DFT results

Compound; Space group; Functional; Result
C12H22N10O8; No. 2; r²SCAN+rVV10; VB1–VB2 splitting 0.00 eV
HO12P4Tb; No. 14; r²SCAN; formation enthalpy -2.5 eV per atom
PbSbO2At; Cmcm; r²SCAN; "electric field gradient Vzz at Pb -2.66 ×10²¹ V/m²; ηQ(Pb) 0.95; electric field gradient Vzz at Sb -25.0 ×10²¹ V/m²; ηQ(Sb) 0.24; magnitude of CQ(Sb) 328 MHz; position of the highest-frequency peak in the antimony NQR spectrum 97.3 MHz"
IrMo2Pt; No. 25; r²SCAN; "Mo 4d PDOS at EF (states/eV/Mo atom) 0.61; Ir 5d PDOS at EF (states/eV/Ir atom) 0.33; Pt 5d PDOS at EF (states/eV/Pt atom) 0.24"
Cl5KSnSr; No. 15; r²SCAN+rVV10; "3p orbital population per K atom (occupied states) 6.0; occupied K 3p band center relative to the valence band maximum -12.35 eV; 5s orbital population per Sn atom (occupied states) 1.9; occupied Sn 5s band center relative to the valence band maximum -4.39 eV; 5p orbital population per Sn atom (occupied states) 1.4; 3p orbital population per Cl atom (occupied states) 5.6"
Ag3In9Sr; No. 12; r²SCAN; "reflectivity for light of wavelength 450 nm 80 %; reflectivity for light of wavelength 550 nm 80 %; reflectivity for light of wavelength 633 nm 79 %; reflectivity for light of wavelength 650 nm 79 %"
CaF6FeSn; No. 102; r²SCAN+U shifted to the HSE06 gap; "optical absorption edge at 1 μm⁻¹ (direct transitions only) 4.19 eV; computed absorption onset energy minus bandgap 0.17 eV; optical absorption edge at 10 μm⁻¹ (direct transitions only) 4.94 eV; direct absorption coefficient at 589 nm 0.00 per μm; photovoltaic efficiency limit of a 0.5 μm film from direct optical transitions 0.0 %"
CsGe2LaO6; No. 15; r²SCAN; "4s orbital population per Ge atom (occupied states) 0.6; occupied Ge 4s band center relative to the valence band maximum -6.78 eV; 4p orbital population per Ge atom (occupied states) 1.0; occupied Ge 4p band center relative to the valence band maximum -3.56 eV; 2p orbital population per O atom (occupied states) 5.0; occupied O 2p band center relative to the valence band maximum -1.70 eV"